Calculated properties

## NaPt4B4 [I4/m]
DFT (PBE) results
volume: 13.6 Å³/atom

## 2H-BaNiO3 [P63/mmc]
PBE+U results
formation energy: -1.71 eV/atom

## Nb2SeI6 [C2/c]
r2SCAN+rVV10 results
formation energy: -0.65 eV/atom

## half-Heusler TiPdSn [F-43m], temperature: 300, doping: 20
scattering in proportion to the density of states in r2SCAN with spin-orbit coupling results
Seebeck coefficient with 10²⁰ electrons per cm³ at 300 K, with scattering in proportion to the density of states: -164 μV/K
Seebeck coefficient with 10²⁰ holes per cm³ at 300 K, with scattering in proportion to the density of states: 195 μV/K

## Na2MgF4 [I4/mmm]
r2SCAN+rVV10 results
volume: 12.2 Å³/atom

## alpha-CsCl [Pm-3m], start: r²SCAN
GW (G0W0@r2SCAN) results
calculated band gap: 8.40 eV
expt.: band gap = 8.2 eV

## Li2BaMg(PO4)2 [P-3]
hybrid DFT (HSE06) results
calculated least direct gap: 7.94 eV

## Na3Ni4O8 [C2/m]
r2SCAN+U results
volume: 10.2 Å³/atom

## LaZrAs [I4/mmm]
DFT (r2SCAN) results
shear modulus: 41 GPa
Young's modulus: 105 GPa

## Ra5Bi2O9Cl2 [R-3m]
DFT (r2SCAN) results
magnetic moment: 0.00 μB/atom

## FeCo3 [P4/mmm]
DFT (r2SCAN) results
density: 8.63 g/cm³
energy above competing phases: 14 meV/atom
cohesive energy: 4.81 eV/atom
states at Fermi level: 0.85 per eV per atom

## Ba2MnTcO6 [Fm-3m]
DFT (r2SCAN) results
volume: 12.5 Å³/atom

## MnTe [P4/nmm], transition: Néel
PBE force theorem, Monte Carlo results
Néel temperature by the force theorem: 303 K
expt.: MnTe (phase not stated): Néel temperature = 307 K (hexagonal layer magnetic ion lattice)

## Na3Ni2AlO6 [C2/m]
r2SCAN+U results
volume: 9.7 Å³/atom

## MnNi6GeTe [Amm2]
r2SCAN+rVV10 results
formation energy: -0.23 eV/atom

## VPt [P4/mmm]
DFT (PBE) results
density: 14.31 g/cm³
energy above competing phases: -55 meV/atom
cohesive energy: 6.02 eV/atom
states at Fermi level: 0.66 per eV per atom

## LaTeCl [Pnma]
DFT (PBE) results
calculated band gap: 0.89 eV

## Fe(OH)2Cl [P-421m]
DFT (r2SCAN) results
magnetic moment: 0.00 μB/atom

## SiB4CP4 [R3m]
DFT (PBE) results
volume: 11.5 Å³/atom

## Ba2Be2SnO6 [R-3m]
hybrid DFT (HSE06) results
volume: 13.2 Å³/atom

## BaB2O3F2 [P321]
DFT (r2SCAN) results
bulk modulus: 94 GPa

## CsCuThTe3 [Cmcm]
hybrid DFT (HSE06) results
calculated band gap: 1.71 eV

## Na2Al2O(BO3)2 [P312]
r2SCAN+U results
density: 2.52 g/cm³
energy above competing phases: 6 meV/atom
expt.: Na2Al2O(BO3)2 (trigonal, P-31c): density = 2.532 g/cm³ (powder, calculated from X-ray cell, X-ray Rietveld refinement)

## SrPb2I6 [P-31m]
hybrid DFT (HSE06) results
calculated least direct gap: 3.47 eV